First-principles data

* dissociation of adsorbed SiHCl2 into adsorbed SiHCl and Cl on Rh(100): harmonic transition-state theory on rev-vdW-DF2 (remark: this method missed its lab check on barriers; further bonds break past the saddle) log10 k_fwd (s⁻¹) at 200 °C 12.3, log10 k_fwd (s⁻¹) at 300 °C 12.3, log10 k_fwd (s⁻¹) at 400 °C 12.3, log10 k_b (s⁻¹ per site, unit coverages) at 300 °C 4.8
* reaction Ru(C6H6)(chd)* → Ru(C6H6)* + chd* on Ru(10-15) precovered with 1.2 chd per nm², 1.69 nm² cell, chd: 1,3-cyclohexadiene: harmonic transition-state theory on RPBE//rev-vdW-DF2 (remark: an adsorbate's ring lies on the surface, and has nearly left its metal; DFT didn't follow the whole path; may be too fast, as any rise to the separated fragments isn't counted) log10 k_fwd (s⁻¹) at 200 °C 9.7, log10 k_fwd (s⁻¹) at 300 °C 10.2, log10 k_fwd (s⁻¹) at 400 °C 10.5
* reaction IrCp(CO)2* → IrCp(CO)* + CO* on Ir(211) precovered with 7.7 CO per nm², in-plane cell area 1.82 nm²: harmonic transition-state theory on r2SCAN+rVV10//rev-vdW-DF2 (remark: the same calculation in rev-vdW-DF2 missed its lab check on clean surfaces' barriers; an adsorbate's ring lies on the surface, and has nearly left its metal; an adsorbed state may be short-lived; may be too fast, as any rise to the separated fragments isn't counted) log10 k_fwd (s⁻¹) at 200 °C 12.2, log10 k_fwd (s⁻¹) at 300 °C 12.3, log10 k_fwd (s⁻¹) at 400 °C 12.4
* decomposition of surface-bound SiH(CH3)3 to surface-bound Si(CH3)3 and H on Mo(110) with 10.7 coadsorbed F atoms per nm², in-plane cell area 1.12 nm²: harmonic transition-state theory on rev-vdW-DF2 (remark: this method missed its lab check on clean surfaces' barriers; the layer rearranges into a higher form than its reference, and a lower one may exist; the layer has a lower arrangement that the search missed; may be too fast, as any rise to the separated fragments isn't counted) log10 k_fwd (s⁻¹) at 200 °C 10.3, log10 k_fwd (s⁻¹) at 300 °C 10.6, log10 k_fwd (s⁻¹) at 400 °C 10.8
* RuCl3* dissociation to RuCl2* + Cl* on the RuAl(110) surface exposing both Al and Ru: harmonic transition-state theory on RPBE//rev-vdW-DF2 log10 k_fwd (s⁻¹) at 200 °C 12.2, log10 k_fwd (s⁻¹) at 300 °C 12.3, log10 k_fwd (s⁻¹) at 400 °C 12.3, log10 k_b (s⁻¹ per site, unit coverages) at 300 °C 6.9